First-principles data

| Formula | Symmetry | Case | Theory | Calculated band-gap energy [eV] |
|---|---|---|---|---|
| orthorhombic Ti1 W2 | #63 | on the lattice of W2Mo | HSE06 hybrid DFT | 0.0 |
| RbMgCuTe2 | I-4m2 | +1% uniaxial strain along [110] | DD-RSH-CAM | 3.1 |
| tetragonal Al3 Fe1 Ru4 | #123 | -2.25% uniaxial strain along [001] | r2SCAN+SOC | 0.0 |
| orthorhombic Hg1 Mg1 Se1 Te1 | #25 | on the lattice of CdHgSeTe | HSEsol | 1.1 |